Simulation summary

Q: What does CCSD(T)//ωB97X-D3(BJ) give for the gas-phase dissociation As(iPr)Cl2 → As(iPr)Cl + Cl (remark: not checked against measurements)?
A: The D_0 is 3.31 eV.

Task: estimate the ωB97M-V//ωB97X-D3(BJ) result for the dissociation of gaseous (InBr3)2 into its monomers (remark: not checked against measurements).
Answer: D_0 1.18 eV

Task: estimate the B2GP-PLYP-D3(BJ)//ωB97X-D3(BJ) result for the gas-phase dissociation RhCp(N2) → RhCp + N2 (remark: not checked against measurements; a ground state's spin is unsure).
Answer: D_0 0.92 eV

Q: What does CCSD(T)//ωB97X-D3(BJ) give for the gas-phase dissociation PtF2 → PtF + F (remark: not checked against measurements)?
A: The D_0 is 4.59 eV.

Task: estimate the ωB97M-V//ωB97X-D3(BJ) result for the gas-phase dissociation Mg(OH)(OtBu) → Mg(OH) + OtBu (remark: not checked against measurements).
Answer: D_0 4.17 eV

Task: estimate the ωB97M-V//ωB97X-D3(BJ) result for the gas-phase dissociation SiF(OMe) → Si(OMe) + F (remark: not checked against measurements).
Answer: D_0 6.59 eV

Task: estimate the B2GP-PLYP-D3(BJ)//ωB97X-D3(BJ) result for the unimolecular decomposition of CHF=CH to C2HF + H in the gas phase (parent molecule: 2-fluorovinyl radical) (remark: not checked against measurements).
Answer: D_0 1.98 eV

Task: estimate the PBE0-D3(BJ)//ωB97X-D3(BJ) result for the gas-phase dissociation GeH3(OtBu) → GeH3 + OtBu (remark: not checked against measurements).
Answer: D_0 3.54 eV

Q: What does CCSD(T)//ωB97X-D3(BJ) give for the gas-phase dissociation GeMeCl3 → GeCl3 + CH3 (remark: not checked against measurements)?
A: The D_0 is 3.43 eV.

Task: estimate the PBE0-D3(BJ)//ωB97X-D3(BJ) result for the gas-phase dissociation W(CO)4(NCMe) → W(CO)4 + MeCN (NCMe: acetonitrile) (remark: not checked against measurements).
Answer: D_0 1.66 eV

Task: estimate the ωB97M-V//ωB97X-D3(BJ) result for the gas-phase fragmentation of Ti(NH2) into atomic titanium and NH2 (remark: not checked against measurements; a ground state's spin is unsure).
Answer: D_0 3.27 eV

Task: estimate the ωB97M-V//ωB97X-D3(BJ) result for the gas-phase dissociation LaCl2(OiPr) → LaCl2 + OiPr (remark: not checked against measurements).
Answer: D_0 5.12 eV

Task: estimate the CCSD(T)//ωB97X-D3(BJ) result for the gas-phase dissociation NEtMe2 → NEtMe + CH3 (parent molecule: ethyldimethylamine) (remark: not checked against measurements).
Answer: D_0 3.26 eV

Q: What does CCSD(T)//ωB97X-D3(BJ) give for the gas-phase bond fission of SiClBr2I yielding SiBr2I + Cl (remark: not checked against measurements)?
A: The D_0 is 4.42 eV.

Q: What does r²SCAN-D4//ωB97X-D3(BJ) give for the gas-phase dissociation Mo(NtBu)2(NMe2)2 → Mo(NtBu)(NMe2)2 + NtBu (remark: not checked against measurements; a ground state's spin is unsure)?
A: The D_0 is 4.96 eV.

Task: estimate the PBE0-D3(BJ)//ωB97X-D3(BJ) result for the gas-phase bond fission of WHCl2 yielding WCl2 + H (remark: not checked against measurements; a ground state's spin is unsure).
Answer: D_0 2.88 eV

Q: What does ωB97M-V//ωB97X-D3(BJ) give for the gas-phase dissociation SnCl(NMe2)2 → SnCl(NMe2) + NMe2 (remark: not checked against measurements)?
A: The D_0 is 0.64 eV.

Q: What does r²SCAN-D4//ωB97X-D3(BJ) give for the unimolecular gas-phase decomposition of IrCl(CO)2 to IrCl(CO) + CO (remark: not checked against measurements; includes a large, rough spin-orbit shift)?
A: The D_0 is 2.92 eV.

Task: estimate the ωB97M-V//ωB97X-D3(BJ) result for the gas-phase bond fission of SiH3OO yielding SiH3O + O (parent molecule: silylperoxyl radical) (remark: not checked against measurements).
Answer: D_0 2.69 eV

Q: What does r²SCAN-D4//ωB97X-D3(BJ) give for the gas-phase dissociation ZnEt(NEtMe) → Zn(NEtMe) + C2H5 (remark: not checked against measurements)?
A: The D_0 is 2.76 eV.

Q: What does CCSD(T)//ωB97X-D3(BJ) give for the gas-phase dissociation Hmmp → CH3OCH2C(CH3)2 + OH (parent molecule: 1-methoxy-2-methyl-2-propanol) (remark: not checked against measurements)?
A: The D_0 is 4.17 eV.

Q: What does ωB97M-V//ωB97X-D3(BJ) give for the gas-phase dissociation NFBr → NF + Br (remark: not checked against measurements)?
A: The D_0 is 1.41 eV.

Q: What does ωB97M-V//ωB97X-D3(BJ) give for the gas-phase bond fission of MoO2I2 yielding MoOI2 + O (remark: not checked against measurements; unsure, as CCSD(T) disagrees)?
A: The D_0 is 5.67 eV.

Task: estimate the B2GP-PLYP-D3(BJ)//ωB97X-D3(BJ) result for the gas-phase dissociation Ir(OMe)2 → Ir(OMe) + OCH3 (remark: not checked against measurements; a ground state's spin is unsure).
Answer: D_0 3.72 eV

Q: What does r²SCAN-D4//ωB97X-D3(BJ) give for the gas-phase dissociation cod → C8H11 (SMILES [CH]1/C=C\CC/C=C\C1) + H (parent molecule: 1,5-cyclooctadiene) (remark: not checked against measurements)?
A: The D_0 is 3.30 eV.

Q: What does CCSD(T)//ωB97X-D3(BJ) give for the gas-phase bond fission of RuO2I yielding RuO2 + I (remark: not checked against measurements; some of this molecule's thresholds have a large triples correction)?
A: The D_0 is 2.28 eV.

Task: estimate the r²SCAN-D4//ωB97X-D3(BJ) result for the unimolecular gas-phase decomposition of TaCl5(NH3) to TaCl5 + NH3 (remark: not checked against measurements).
Answer: D_0 1.16 eV

Task: estimate the B2GP-PLYP-D3(BJ)//ωB97X-D3(BJ) result for the unimolecular gas-phase decomposition of MoF4(OH) to MoF4 + OH (remark: not checked against measurements).
Answer: D_0 3.39 eV

Q: What does CCSD(T)//ωB97X-D3(BJ) give for the gas-phase dissociation CFCl2Br → CFClBr + Cl (remark: not checked against measurements)?
A: The D_0 is 3.18 eV.

Task: estimate the B2GP-PLYP-D3(BJ)//ωB97X-D3(BJ) result for the gas-phase dissociation Al(NEtMe)2 → Al(NEtMe) + NEtMe (remark: not checked against measurements).
Answer: D_0 2.01 eV

Task: estimate the B2GP-PLYP-D3(BJ)//ωB97X-D3(BJ) result for the gas-phase dissociation HC3N → C2H + CN (parent molecule: cyanoacetylene) (remark: not checked against measurements).
Answer: D_0 6.86 eV

Q: What does B2GP-PLYP-D3(BJ)//ωB97X-D3(BJ) give for the gas-phase dissociation Si(O)MeCl → SiMeCl + O (remark: not checked against measurements)?
A: The D_0 is 6.15 eV.